compound & symmetry & case & method & remark & result \\
\hline
gaseous TeCl(OMe)⁻ & - & doublet, anion of: chloro(methoxo)tellurium & ωB97X-D3(BJ) & - & zero-point energy 1.120 eV; lowest harmonic wavenumber 36 cm-1; highest harmonic wavenumber 3019 cm-1 \\
Ta-decorated (0001) Σ7 twist GB in HCP Ru & - & substitutional solute on the Ru site, 0.75 atoms nm⁻² & LAK + Landauer transport & the same calculation in r2SCAN missed its lab check on pure metals' clean boundaries; may not be converged & specific resistance added to the clean boundary's 0.011 fΩ m²; specific resistance 0.645 fΩ m²; mean electron reflection probability 52.2 %; Landauer conductance per area 0.8097 ×10¹⁵ S/m² \\
AlN & P6₃mc & hexagonal wurtzite, shear plane (11-22), shear direction [11-2-3], cell otherwise free to deform & RPBE & - & true shear stress (at 1.4% shear strain) 1.76 GPa; true shear stress (at 3.5% shear strain) 4.32 GPa; true shear stress (at 7% shear strain) 8.24 GPa; true shear stress (at 10.5% shear strain) 11.3 GPa; true shear stress (at 12.2% shear strain) 12.4 GPa; true shear stress (at 14% shear strain) 13.0 GPa \\
elementary step CHCHC* → CHC* + CH* on CoSi(100) with mixed Co/Si termination & - & - & r2SCAN+rVV10//rev-vdW-DF2 & the same calculation in rev-vdW-DF2 missed its lab check; the slab's lower magnetic state isn't used & activation barrier from the adsorbed reactant 1.83 eV \\
wurtzite GaN alloyed with Ca and Ge at 16.7% and 16.7% of the cation sites, respectively & - & fully relaxed, single Ga₃₂Ca₈Ge₈N₄₈ SQS, single domain & LDA & the same calculation in r2SCAN+rVV10 missed its lab check & piezoelectric constant d33 5.2 pm/V; piezoelectric constant d31 -2.5 pm/V; piezoelectric constant d15 -4.7 pm/V; piezoelectric constant d33,f of a clamped film (along c) 3.31 pm/V \\
(110)-oriented silicon with hydrogen surface termination outside the reaction site & - & band of the Si-H stretch of SiH3 bonded to Ge (one mode per cell) at the reacting site before the step SiH3* → SiH* + H2(g) (at two bonded surface atoms (Ge-SiH3 and Ge-H)), slab model with a cell area of 1.3 nm² & rev-vdW-DF2 & - & harmonic wavenumber 2175 cm-1 \\
ZrB₂ & P6/mmm & Ni diffusion via vacancies, Zr-site species + V_Zr pair, chemical-potential range cut off by elemental precipitation or spontaneous vacancies, stability against other compounds not imposed & PBEsol on r2SCAN geometries & the same calculation in r2SCAN missed its lab check; may not be converged with the cell's size; an upper bound; a lower path may be missing; diffusion in real samples may be far faster & activation energy of diffusion with equilibrium vacancies (Zr-rich) 10.05 eV; activation energy of diffusion with equilibrium vacancies (B-rich) 6.81 eV \\
bond-breaking step that turns adsorbed CHNH₂ into adsorbed CNH₂ plus hydrogen adatom on Al/Rh-terminated RhAl(110) & - & - & r2SCAN+rVV10//rev-vdW-DF2 & not checked against measurements & reaction energy (each species adsorbed separately) -0.28 eV \\